Computed values

1. amorphous InGaZnO4 with a low mass density of 5.24 g cm⁻³, O atom (bonded to 2 In and 1 Ga at 1.84 to 2.10 Å), pristine, quenched model 6: r2SCAN (remark: such values missed their lab check; a learned potential made the glass) electric quadrupole coupling constant C_Q of the O-17 nucleus 5.38 MHz, asymmetry ηQ of the quadrupole coupling tensor 0.25
2. amorphous In-Ga-Zn oxide (In:Ga:Zn = 3:1:1), O atom (bonded to 2 In and 2 Zn at 1.88 to 2.25 Å), defect-free, quenched sample 3: r²SCAN with semicore states (remark: such values missed their lab check; a learned potential made the glass) electric quadrupole coupling constant C_Q of the O-17 nucleus -2.31 MHz
3. non-crystalline In–Ga–Zn oxide with [In]:[Ga]:[Zn] = 1:3:6, O atom (neighbours Zn at 1.92 Å (which has 3 O), Ga at 1.95 Å (3 O), Zn at 2.03 Å (4 O), In at 2.33 Å (6 O); 2.22 Å from the defect) at an O vacancy holding one H (charge -1; as H on metal; the missing O was bonded to 2 In, 1 Ga and 1 Zn; nearest metals In at 2.0 Å, Zn at 2.0 Å, Ga at 2.5 Å, In at 2.6 Å and Zn at 3.1 Å): r2SCAN (remark: such values missed their lab check; a learned potential made the glass; the structure isn't a minimum in HSE06; metals trap two of the electrons, and in HSE06 such forms are almost never as stable as charge +1; includes a lasting rearrangement of the glass) electric quadrupole coupling constant C_Q of the O-17 nucleus -1.09 MHz, asymmetry ηQ of the quadrupole coupling tensor 0.62
4. non-crystalline In–Ga–Zn oxide with [In]:[Ga]:[Zn] = 2:3:1, O atom (bonded to 2 In and 1 Ga; to 3 In and 1 Ga without the defect; 2.32 Å from the defect) at an O vacancy holding two H (charge 0; as two H on metals; the missing O was bonded to 1 In and 2 Ga; nearest metals Ga at 1.8 Å, In at 2.1 Å, Ga at 2.5 Å, Zn at 3.3 Å and Ga at 3.4 Å): r2SCAN (remark: such values missed their lab check; a learned potential made the glass) electric quadrupole coupling constant C_Q of the O-17 nucleus -4.14 MHz, asymmetry ηQ of the quadrupole coupling tensor 0.77
5. amorphous In-Zn oxide (In:Zn = 1:2), O atom (bonded to 2 In and 2 Zn; 3.01 Å from the defect) at an O vacancy (charge +2; the missing O was bonded to 4 In; nearest metals In at 2.1 Å, In at 2.2 Å, In at 2.4 Å, In at 2.8 Å and Zn at 3.0 Å): r2SCAN (remark: such values missed their lab check; a learned potential made the glass; includes a lasting rearrangement of the glass) electric quadrupole coupling constant C_Q of the O-17 nucleus 2.07 MHz, asymmetry ηQ of the quadrupole coupling tensor 0.76
6. non-crystalline In–Ga–Zn oxide with [In]:[Ga]:[Zn] = 3:1:2, O atom (bonded to 3 In and 1 Ga; 3.97 Å from the defect) at an O vacancy (charge 0; the missing O was bonded to 3 In and 1 Zn; nearest metals Zn at 1.6 Å, In at 1.9 Å, In at 2.5 Å, In at 2.9 Å and In at 3.1 Å): r2SCAN (remark: such values missed their lab check; a learned potential made the glass; it may ionize in a larger cell) electric quadrupole coupling constant C_Q of the O-17 nucleus 2.46 MHz, asymmetry ηQ of the quadrupole coupling tensor 0.82
7. amorphous In-Ga-Zn oxide (In:Ga:Zn = 10:1:1), O atom (bonded to 4 In; 3.75 Å from the defect) at interstitial H (charge -1; as a hydroxyl; nearest metals In at 2.6 Å, In at 2.7 Å, In at 2.7 Å, In at 2.8 Å and In at 2.9 Å): r2SCAN (remark: such values missed their lab check; a learned potential made the glass; it may ionize in a larger cell; metals trap two of the electrons, and in HSE06 such forms are almost never as stable as charge +1; the sign means little, as η is near 1) electric quadrupole coupling constant C_Q of the O-17 nucleus 1.90 MHz, asymmetry ηQ of the quadrupole coupling tensor 0.92
8. amorphous In-Ga-O with In:Ga = 1:1, O atom (bonded to 2 In and 1 Ga at 1.95 to 2.16 Å), pristine, quenched model 4: HSE06 on r²SCAN geometries (remark: such values missed their lab check; a learned potential made the glass) electric quadrupole coupling constant C_Q of the O-17 nucleus 4.98 MHz
9. non-crystalline In–Ga–Zn oxide with [In]:[Ga]:[Zn] = 5:1:6, O atom (bonded to 2 In and 2 Zn; 2.09 Å from the defect) at an O vacancy holding one H (charge -1; as H on metal; the missing O was bonded to 2 In and 2 Zn; nearest metals Zn at 1.8 Å, In at 2.0 Å, Zn at 2.3 Å, In at 2.7 Å and In at 3.7 Å): r2SCAN (remark: such values missed their lab check; a learned potential made the glass; it may ionize in a larger cell; metals trap two of the electrons, and in HSE06 such forms are almost never as stable as charge +1) electric quadrupole coupling constant C_Q of the O-17 nucleus 2.69 MHz, asymmetry ηQ of the quadrupole coupling tensor 0.40
10. amorphous Ga-Zn-O with Ga:Zn = 1:5, O atom (bonded to 1 Ga and 3 Zn; 2.94 Å from the defect) at interstitial H (charge -1; as H on metal; nearest metals Zn at 1.7 Å, Zn at 1.8 Å, Zn at 2.6 Å, Zn at 3.3 Å and Zn at 3.3 Å): HSE06 on r²SCAN geometries (remark: such values missed their lab check; a learned potential made the glass; usually not the lowest form at this charge) electric quadrupole coupling constant C_Q of the O-17 nucleus -3.27 MHz
11. non-crystalline In–Ga–Zn oxide with [In]:[Ga]:[Zn] = 4:1:1, O atom (bonded to 1 In and 2 Ga; 3.38 Å from the defect) at interstitial H (charge -1; as a hydroxyl; nearest metals In at 2.4 Å, In at 2.4 Å, In at 2.5 Å, In at 2.9 Å and Ga at 3.0 Å): r2SCAN (remark: such values missed their lab check; a learned potential made the glass; metals trap two of the electrons, and in HSE06 such forms are almost never as stable as charge +1; includes a lasting rearrangement of the glass) electric quadrupole coupling constant C_Q of the O-17 nucleus 5.17 MHz, asymmetry ηQ of the quadrupole coupling tensor 0.41
12. amorphous In-Ga-Zn oxide (In:Ga:Zn = 2:2:1), O atom (bonded to 1 Ga and 3 Zn at 1.82 to 2.03 Å), defect-free, quenched sample 4: LAK on r²SCAN geometries (remark: such values missed their lab check; a learned potential made the glass) electric quadrupole coupling constant C_Q of the O-17 nucleus -2.91 MHz